Calculations on N_O near the SiO2/GaN heterointerface on the polar faces (2.6 Å into the amorphous SiO2 from interface 2, the N face, (000-1), of GaN against SiO2, at a site bonded to 2 Si) with TASK (remark: one site in one model; includes a wider rearrangement of the stack; not converged with the cell's size; the same calculation in HSE06 missed its lab check) yield an Et − Ev (+3/+2), GaN of 0.22 eV and an Et − Ev (+2/+1), GaN of 0.10 eV.
With r2SCAN meta-GGA, we obtain for an N vacancy near the interface of Si3N4 on polar GaN surfaces (3.9 Å into the GaN from interface 1, the Ga face, (0001), of GaN against Si3N4) (remark: one site in one model; the same calculation in HSE06 missed its lab check) an Et − Ev (+1/0), GaN of 2.16 eV.
With TASK, we obtain for the V_Ga-H complex near the interface of Al2SiO5 on GaN(0001) (3.5 Å into the GaN from interface 1, the Ga face, (0001), of GaN against Al2SiO5) (remark: one site in one model; a metastable level in HSE06; the defect moves or rebonds away from this site; includes a wider rearrangement of the stack; a broken-symmetry spin state; the same calculation in HSE06 missed its lab check) an Et − Ev (+2/+1), GaN of 1.90 eV.